## single Rh atom adsorbed on the H-passivated Si(100)-2×1 surface with one H per dimer atom, reactive adsorption included
DFT-PBEsol results
remark: the same calculation in r2SCAN+rVV10 missed its lab check; an atom lies within the surface; it reacts with the surface, and a lower structure may well be missing
E_b = E_slab + E_atom − E_slab+atom: 6.00 eV

## single nickel adatom on a bare InP(110) surface, reactive adsorption included
HSE06+D3(BJ)//r2SCAN+rVV10 results
remark: the same calculation in r2SCAN+rVV10 missed its lab check; an atom lies within the surface; it reacts with the surface, and a lower structure may well be missing
E_b = E_slab + E_atom − E_slab+atom: 2.84 eV